Calculated properties

Task: estimate the DFT-LDA result for a (11-20)-oriented surface of cobalt nickel silicide CoNiSi4 (R-3m, #166) (slab thickness = 5.6 Å).
Answer: γ_surf 2.0 J/m²

Q: What does DFT-LDA give for a free-standing 2D crystal of C (R-3m, #166) (4L)?
A: The cleavage energy Ecl is 0.1 J/m².

Task: estimate the r2SCAN+D3(BJ) result for a neutral N vacancy (site 8 of 12) in In4YGaAl6N12 (P1) (24-atom cell, from the pure elements).
Answer: defect formation energy 5.3 eV

Q: What does LDA (VWN) give for a free-standing 2D crystal of ordered W0.5Mo0.5Te2 (Pm, #6) (1 layer thick) (remark: doubtful: it includes the strain energy of another functional's geometry)?
A: The cleavage energy Ecl is 0.2 J/m².

Q: What does GGA-PBE give for a (001)-oriented surface of HfO4Si (P2_1/c, #14) (slab thickness = 10.0 Å)?
A: The VBM depth below vacuum is 5.9 eV.

Task: estimate the GGA-PBE result for a free-standing 2D crystal of manganese nickel chloride MnNiCl4.
Answer: VBM depth below vacuum 6.2 eV

Task: estimate the PET-OMAD-S (machine-learned potential) result for C2NNbZr2 (P-3m1, #164).
Answer: bulk modulus B0 242 GPa

Task: estimate the PBE+D3(BJ) result for a (11-20)-oriented surface of As4CdIn4S (R3m, #160) (slab thickness = 6.5 Å).
Answer: VBM depth below vacuum 5.0 eV

Task: estimate the PBE0 result for NbO10SbTaV (Pm, #6).
Answer: calculated E_gap 3.4 eV

Q: What does SevenNet-0 (machine-learned potential) give for the (11-20) surface of HfZrTiN3 (P3m1) (4.7 Å film)?
A: The γ_surf is 2.4 J/m².

Task: estimate the vdW-DF2 result for a (10-10) surface slab of Au-Zn-Ga compound AuZnGa (ca. 12 Å thick, in the ordered crystal's own setting).
Answer: DOS within ~0.2 eV of EF 0.362 states/eV per atom

Task: estimate the GGA-PBE result for Y substituting for Nd in LaNdH6 (R-3m) (1 in 4).
Answer: total magnetic moment per cell 9.35 Bohr magnetons and maximum site-projected spin moment 2.956 Bohr magnetons

Task: estimate the rev-vdW-DF2 result for Bi3S2SbSeTe3 (Cm, #8).
Answer: enthalpy of formation -0.3 eV per atom

Task: estimate the PW91 result for a (11-20)-oriented surface of tungsten molybdenum carbide WMoC (R3m, #160) (slab thickness = 7.5 Å) (remark: doubtful: it includes the strain energy of another functional's geometry).
Answer: γ_surf 3.2 J/m²

Q: What does r2SCAN+rVV10 give for Ca2ClSb (P3m1, #156)?
A: The calculated direct band gap is 1.657 eV.

Q: What does rVV10 give for a sheet of ScBiSb2Te6 (Cm) (3 layers) (remark: doubtful)?
A: The VBM depth below vacuum is 5.6 eV.